First-principles data

Calculations on a substitutional Sr impurity at the Ga site in zinc-blende gallium phosphide (F-43m) with r2SCAN yield a distance from the Sr atom to its nearest neighbour, P (charge +1) of 2.78 Å, a displacement of the Sr atom from the lattice site (charge +1) of 1.09 Å, a distance from the Sr atom to its nearest neighbour, P (charge 0) of 2.71 Å, a displacement of the Sr atom from the lattice site (charge 0) of 0.91 Å, a distance from the Sr atom to its nearest neighbour, P (charge -1) of 2.73 Å and a displacement of the Sr atom from the lattice site (charge -1) of 0.81 Å.